NiAgSe2S2 in P2/m was studied in DFT-PBEsol, where its ⟨dNN⟩ (Ag site, 6-fold coordination) equals 2.638 angstrom.
AgInBr2I2 in P2/m was studied in PBE+D3(BJ), where its ⟨dNN⟩ (Ag site, 6-fold coordination) equals 2.917 angstrom.